First-principles data

chalcopyrite magnesium silicon nitride (I-42d), neutral vacant Mg site, 32-atom supercell, elemental reference states | PET-OMat-S (machine-learned potential) | E_form: 5.54 eV
TaMoS3Se (P3m1), neutral vacant Ta site, 24-atom supercell, elemental reference states | PBE+D3(BJ) | E_form: 4.14 eV
NiTi2 (Fm-3m), neutral Ni antisite on the Ti site, Ni-rich limit, 24-atom supercell | DFT-PBEsol | E_form: -0.36 eV
GeBi2Te4, neutral vacant Ge site in a sheet, in-plane strain εxx = εyy = +1%, 28 atoms per cell, elemental reference states | DFT-PBEsol (remark: doubtful) | E_form: 1.42 eV